DFT results

aluminum arsenide [F4̄3m, cubic], (111) coherent twin boundary, a rotation twin, with 2×10²⁰ free holes per cm³ by HSE06 on r2SCAN geometries (remark: not checked against measurements; the cell has little or no gap) → planar fault energy 9.6 mJ/m²
t-ZrO₂:Bi (P42/nmc) with 12.5% Bi on the cation sublattice and 3.12% charge-compensating V_O on the O sublattice, stress-free, one quasi-random Zr28Bi4O62 cell by r2SCAN+rVV10 (remark: this method missed its lab check; the tetragonal cell is distorted, and is tetragonal only on average) → mean static relative permittivity at constant strain 41.8, lowest eigenvalue of the clamped static dielectric tensor 24.3, intermediate principal static dielectric constant (strain-clamped) 42.3, largest principal static εr at constant strain 58.8
[Al(C₄H₂O₄)(H₂O)₄]+ in water, octahedral, singlet, ligand bound by 2 carboxyl O; ligand, in any protonation state: maleate by B3LYP-D4/C-PCM with no outer waters → length of the O–H bond to the most positive H atom 0.973 Å, vibrational zero-point energy 427.8 kJ mol⁻¹, coordination number of the Al center 6
the gas-phase dissociative ionization e⁻ + Ru(chd)(CO) → Ru(chd) + CO⁺ + 2 e⁻, chd: 1,3-cyclohexadiene by PBE0-D3(BJ)//ωB97X-D3(BJ) (remark: not checked against measurements) → minimum energy thermochemically required for the reaction at 0 K 16.45 eV
amorphous phase of TiO₂, reaction Ti-O + H2 → Ti-H + H-O of one molecule with one Ti-O bond, at one 1.82 Å bond picked for a low product, with the attacked Ti bonded to 5 O, and the leaving O to 2 Ti at an angle of 146° to the bond by r2SCAN on r2SCAN+rVV10 geometries (remark: barely checked against measurements; a learned potential made the glass; other bonds change too; probably about 0.2 eV too low, to judge by coupled cluster on molecules; the search is unsure in glasses with a metal; reducing the cations instead may be far more favourable; the attacked bond doesn't fully break) → energy of the transition state with respect to the separated reactants (free molecule and glass) 1.55 eV, transition-state energy above the molecule's lowest state beside the bond 0.74 eV
amorphous InGaZnO₄ quenched at 270 K/ps, Zn atom (bonded to 3 O; to 4 O without the defect; 2.63 Å from the defect) at an O vacancy holding one H (charge +1; as H on metal; the missing O was bonded to 1 In, 1 Ga and 2 Zn; nearest metals Zn at 1.6 Å, In at 2.2 Å, Zn at 2.6 Å, Ga at 3.1 Å and In at 3.4 Å) by DFT (r2SCAN) (remark: such values missed their lab check; a learned potential made the glass; includes a lasting rearrangement of the glass) → ⁶⁷Zn quadrupolar coupling constant C_Q 49.1 MHz, ηQ 0.20
amorphous In-Ga-Zn oxide (In:Ga:Zn = 2:1:3), O atom (bonded to 3 In and 1 Ga; 3.97 Å from the defect) at an O vacancy (charge +2; the missing O was bonded to 2 In and 1 Zn; nearest metals Zn at 2.1 Å, In at 2.2 Å, In at 2.3 Å, In at 3.3 Å and Zn at 3.5 Å) by LAK on r2SCAN geometries (remark: such values missed their lab check; a learned potential made the glass) → C_Q (e²qQ/h) of ¹⁷O 2.45 MHz
N on O's site in amorphous In-Zn oxide (In:Zn = 2:1), at an O site originally bonded to In at 2.05 Å, In at 2.11 Å, In at 2.13 Å, Fermi level at the conduction band minimum, against ½N2 and ½O2 by DD-PBE0 (remark: a learned potential made the glass; not checked against measurements, and a related check on crystals missed; a single hole may be bound too weakly; one site in one model) → charged-state formation energy (q = 0) 4.48 eV
fully dehydroxylated α-quartz SiO₂(0001) surface terminated by siloxane bridges, reaction MeOH → OMe* + H* (dissociative adsorption), 1.44 nm² cell by HSE06-D3(BJ)//r2SCAN+rVV10 with a ωB97M-V cluster correction (remark: not checked against measurements) → energy of adsorption of the unreacted species (exothermic taken as negative) -0.27 eV
a single Cu adatom on one layer of pseudomorphic Au on W(110) by RPBE (remark: the same calculation in r2SCAN+rVV10 missed its lab check on metal adatoms; the added element's arrangement is assumed) → E_ads (vs. isolated atom, negative = bound) -2.337 eV
F-substituted a-HfO₂ (initially bare, 2.5 O nm⁻² replaced, 2 F for each), 1.20 nm² cell by r2SCAN+rVV10 (remark: a rebuilt layer, which a real surface needn't reach; from a provisional projection; one patch of a glass that a learned potential made) → F-Hf ICOHP (avg.), added F attached to 2 Hf -3.73 eV, ICOBI_avg (F–Hf) for added F with 2 F–Hf bonds 0.39
reaction [NbO(OH)₃(H₂O)₂] + C₃H₄O₄ ⇌ [NbO(C₃H₂O₄)(OH)(H₂O)₂] + 2 H₂O in aqueous solution, ligand, in any protonation state: malonate by ωB97M-V/SMD//B3LYP-D4 with 12 explicit outer waters (remark: not checked against measurements, and ωB97M-V/SMD's mean absolute error on binding constants is 1.8 log units) → decimal logarithm of the equilibrium constant K at 25 °C 5.1, standard reaction free energy ΔG° at 25 °C -29.1 kJ mol⁻¹
Al₃Ir [P6₃/mmc, hexagonal], randomly located aluminum vacancy defects (V_Al), 6.2 per 100 lattice sites, or 8% of the Al sites, atoms at rest, averaged over directions by r2SCAN + Kubo-Greenwood on PBEsol geometries (remark: not checked against measurements; over 15% unsure, as the sampled cells differ; the perfect host distorts too) → ρ0 90.8 micro-ohm cm, residual resistivity per unit defect concentration 15 μΩ cm per % of sites
CaAu [Cmcm, orthorhombic], r2SCAN structure, axes a < c < b by r2SCAN + Boltzmann transport with a constant relaxation time (remark: this method missed its lab check on Hall coefficients for a constant mean free path; a component's sign depends on the scattering that is assumed) → normal Hall coefficient at 295 K (low field along a, negative for n-type conduction) -0.737 ×10⁻¹⁰ m³/C, initial slope dρ_H/dB of the ordinary Hall resistivity for B ∥ b at 295 K (negative if electron-like) 0.283 ×10⁻¹⁰ m³/C, ordinary Hall resistivity per unit field ρH/B at 295 K for weak B along c (negative for electron-like conduction) 0.464 ×10⁻¹⁰ m³/C, direction-averaged ordinary low-field Hall coefficient RH at 295 K (negative for electrons) 0.003 ×10⁻¹⁰ m³/C
β-Si3N4(0001) with 6.0 OH and 6.0 NH per nm², reaction N-H* + Mo(NMe2)4 → N-Mo(NMe2)3* + HNMe2 (Mo(NMe2)4 = tetrakis(dimethylamido)molybdenum), 1.50 nm² cell, gas at 10 Pa by transition-state theory on HSE06-D3(BJ)//r2SCAN+rVV10 (remark: r2SCAN+rVV10 missed its lab check on sticking probabilities; a higher saddle may lie on the way; a structure isn't fully relaxed; an unconfirmed saddle; its electronic state is in doubt; other bonds change too; the product isn't quite the equation's; the slab has a lower form; with estimated vibrations) → common logarithm of the net per-site reaction rate in s⁻¹ at 150 °C, competition from other reactions ignored -9.0, common logarithm of the net per-site reaction rate in s⁻¹ at 250 °C, competition from other reactions ignored -8.0, common logarithm of the net per-site reaction rate in s⁻¹ at 350 °C, competition from other reactions ignored -7.4, common logarithm of the net per-site reaction rate in s⁻¹ at 450 °C, competition from other reactions ignored -6.9
AlN (101̄0) surface, NH₂:Al = 1:1 and H:N = 1:1 in the top layer, NH₂ on Al and H on N, reaction N-AlMe2* + N2H4 → N-AlMe(NHNH2)* + CH4 (co-reactant's ligand exchange; following N-H* + AlMe3 → N-AlMe2* + CH4; the grafted Al is bonded to one N and one NH2 of the surface), 0.93 nm² cell by HSE06-D3(BJ)//r2SCAN+rVV10 (remark: not checked against measurements) → precursor-state adsorption energy before reaction (negative = bound) -0.52 eV, energy of the separated products relative to the separated reactants -0.47 eV, reaction energy at the most stable site found, from separated reactants to separated products -1.11 eV, pre-desorption reaction energy, from separated reactants to adsorbed products -0.65 eV, energy needed to release the adsorbed product into the gas phase 0.19 eV
Me-amd* + NH₃* → HMe-amd* + NH₂* on the Ni(111) surface, HMe-amd: N,N'-dimethylacetamidine, Me-amd: N,N'-dimethylacetamidinate by harmonic transition-state theory on rev-vdW-DF2 (remark: this method missed its lab check on barriers) → log10 k_fwd (s⁻¹ per site, unit coverages) at 200 °C 3.6, log10 k_fwd (s⁻¹ per site, unit coverages) at 300 °C 4.8, log10 k_fwd (s⁻¹ per site, unit coverages) at 400 °C 5.6, log10(k_rev/s⁻¹) at 300 °C, per site at unit coverages 9.7
bare Ge(100), with buckled dimers (p(2×2)), Si atom (in Cl3Si; bonded to 3 Cl, and to Ge of the surface) of reacted SiCl4 (split into Cl3Si (on Ge) and Cl (on Ge)), coverage 0.78 per nm² by r2SCAN ΔSCF on r2SCAN+rVV10 geometries (remark: its lab check passed, but had no case like this; other products may be lower) → Si 2p3/2 binding energy (referenced to the vacuum level of the adsorbate-free surface, calibrated to one measured line) 107.08 eV
a Si dangling bond (backed by two Si and one O) near the interface of SiO2 on Si(001) (model 3), 0.7 Å into the Si from interface 2, total charge 0, reaction: Si-H → bare Si + H in a nearby bond by DFT (r2SCAN) (remark: one path at one site in one model; the same calculation in HSE06 missed its lab check) → forward energy barrier 2.87 eV, Ea,rev 0.74 eV, EFS − EIS 2.13 eV
rhodium [Fm3̄m, cubic], glide on (111) with slip vector 1/6[112̄], under 2% compressive biaxial strain in the plane by LDA on r2SCAN geometries (remark: not checked against measurements) → unstable stacking energy, atoms relaxed only perpendicular to the fault plane 546 mJ/m², generalized stacking fault energy (GSFE) at the end of the slip path, relaxed only normal to the fault plane 251 mJ/m²
In₂O₃ (amorphous), O atom (bonded to 4 In; 2.95 Å from the defect) (the lower in shift of 2 such) at interstitial H (charge -1; as H on metal; nearest metals In at 1.8 Å, In at 1.9 Å, In at 2.8 Å, In at 2.9 Å and In at 3.5 Å) by DFT (r2SCAN) (remark: not checked against measurements; a learned potential made the glass; usually not the lowest form at this charge; without the cell's charged background, about 0.2 eV higher per unit of positive charge; with the core hole its sign may differ) → initial-state ΔBE(O 1s) vs. the O mean in the defect-free film 0.02 eV, initial-state oxygen 1s core-electron binding energy minus that of the same atom without the defect 0.05 eV
acid hydrolysis of the Si–N bond in the silicon nitride cluster model SiF₃-NHSiH₃ by H₃O⁺ in aqueous solution, 3 further explicit waters, etchant at 1 mol/L, associative path by ωB97M-V/SMD//B3LYP-D4 (remark: this method missed its lab check; probably too high, as the hydronium must stay beside the bond) → electronic energy of the reactant complex relative to the isolated reactants -21.4 kJ mol⁻¹, electronic energy of the Si–O bond-forming first transition state with respect to the separated reactants -19.5 kJ mol⁻¹, electronic energy ΔE of the first intermediate (an adduct) with the separated reactants as zero -28.6 kJ mol⁻¹, ΔE_elec of transition state TS2 (2-fold H transfer) vs. separated reactants -12.0 kJ mol⁻¹, electronic energy of the product complex relative to the isolated reactants -98.1 kJ mol⁻¹
the aqueous cleavage of the Si-N bond of Si(NHSiH3)3-NH2 (a cluster model of silicon nitride) by H2SO4, 3 further explicit waters, etchant at 1 mol/L, its parts already together, associative path by r2SCAN-D4/SMD//B3LYP-D4 (remark: this method missed its lab check; ωB97M-V's Si-N barriers are far below those from measured etch rates) → Gibbs free energy barrier at 25 °C (largest rise from the reactants or any preceding minimum) 25.3 kJ mol⁻¹, base-10 logarithm of the per-bond Eyring rate in s⁻¹ at 25 °C and a pre-associated etchant concentration of 1 mol L⁻¹ 8.4
beta-gallium oxide [C2/m, monoclinic], nitrogen interstitial, charge 0, at a 3-fold site of O, C1 symmetry by RPBE at r2SCAN's lattice → nitrogen–oxygen bond distance in the defect center 1.333 Å
excess Al atom in non-crystalline Y₂O₃, charge +3, mean over cells' lowest sites by DFT (r2SCAN) (remark: this method missed its lab check; a learned potential made the glass) → separation of the aluminum atom from its closest neighbor 1.79 Å
Si₃N₄ layer on the (001) surface of silicon, N atom (bonded to 3 Si at 1.71 to 1.76 Å; 2.6 Å from the defect's centre; 0.1 Å into the amorphous Si3N4 from the interface) at an N dangling bond (backed by two Si) with O in place of the N (charge 0; 0.6 Å into the amorphous Si3N4 from the interface) in a stack by HSE06 ΔSCF (remark: atoms' shifts narrowly missed their lab check; one small model of the interface) → N 1s BE shift (reference: mean peak position inside the amorphous Si₃N₄, defect absent) -0.34 eV
body-centered cubic molybdenum, Fᵢ migration, path: the lowest for long-range travel by RPBE (remark: the same calculation in PBEsol missed its lab check) → migration volume ΔVm = ∂Em/∂P 0.2 Å^3, dE_m/dε for in-plane biaxial strain, (110) plane (ε > 0 in tension, min. over orientations) -114 meV/%, strain derivative of the migration barrier for biaxial strain in the (110) plane (tensile positive), maximum over orientations 21 meV/%, (∂Em/∂ε)_min over orientations, uniaxial stress along [100], tension positive -66 meV/%, (∂Em/∂ε)_max over orientations, uniaxial stress along [100], tension positive 31 meV/%
Si(001)-(2×1):H, reaction Si2H6(g) + H* → SiH3* + SiH4(g) (exchange with a surface group; the molecule's Si atom gives one of its own H atoms to the leaving group, and takes the surface's) at a surface Ge atom next to Si, 2.36 nm² cell by transition-state theory on ωB97M-V//r2SCAN+rVV10 with a CCSD(T) cluster correction (remark: not checked against measurements; a higher saddle may lie on the way) → common logarithm of the barrier-crossing frequency per free site, in s⁻¹, from the gas at 1 Torr and 400 °C -9.4, common logarithm of the barrier-crossing frequency per free site, in s⁻¹, from the gas at 1 Torr and 600 °C -6.5, common logarithm of the barrier-crossing frequency per free site, in s⁻¹, from the gas at 1 Torr and 800 °C -4.6, common logarithm of the barrier-crossing frequency per free site, in s⁻¹, from the gas at 1 Torr and 1000 °C -3.3, common logarithm of the rate constant in s⁻¹ for the adsorbed reactant to cross the barrier at 400 °C -2.2, common logarithm of the rate constant in s⁻¹ for the adsorbed reactant to cross the barrier at 600 °C 1.4
tantalum nitride [P6̄m2, hexagonal], WC-type structure, under a constant hydrostatic pressure of 4 GPa, in shear on (0001) along [1-100], other stresses relaxed, stress and strain counted from the hydrostatic state by DFT (r2SCAN) → relative change in shear-plane spacing at 17.5% shear strain 1.3 %, relative change in shear-plane spacing at 19.2% shear strain 1.4 %, relative change in shear-plane spacing at 21% shear strain 1.6 %
MoO(HCl)(NH2)Cl adsorbed on Mo/N-terminated β-Mo2N(001) by optB88-vdW//rev-vdW-DF2 (remark: the same calculation in rev-vdW-DF2 missed its lab check; some starts fell apart, so it may be short-lived) → E_form (ref. Mo(s), HCl(g), NH₃(g), H₂O(g), H₂(g)) -4.04 eV
the aqueous cleavage of the Si-N bond of Si(NH2)3-NH2 (a cluster model of silicon nitride) by water (helped by H2SO4), 3 further explicit waters, etchant at 1 mol/L, its parts already together, associative path by LC-ωPBE-D3(BJ)/SMD//B3LYP-D4 (remark: this method missed its lab check; ωB97M-V's Si-N barriers are far below those from measured etch rates) → ΔG‡(25 °C, largest rise from reactants or any earlier minimum, incl. off-path) 51.2 kJ mol⁻¹, base-10 logarithm of the per-bond Eyring rate in s⁻¹ at 25 °C and a pre-associated etchant concentration of 1 mol L⁻¹ 3.8
conversion of adsorbed CH₃C(O)NCH and adsorbed oxygen into adsorbed CH₃C(O)NC and adsorbed OH on Co(0001) by harmonic transition-state theory on r2SCAN+rVV10//rev-vdW-DF2 (remark: the same calculation in rev-vdW-DF2 missed its lab check on barriers; a lower path, on which other bonds change too, may exist) → log10 k_fwd (s⁻¹ per site, unit coverages) at 200 °C 0.6, log10 k_fwd (s⁻¹ per site, unit coverages) at 300 °C 2.9, log10 k_fwd (s⁻¹ per site, unit coverages) at 400 °C 4.5, log10(k_rev/s⁻¹) at 300 °C, per site at unit coverages 1.8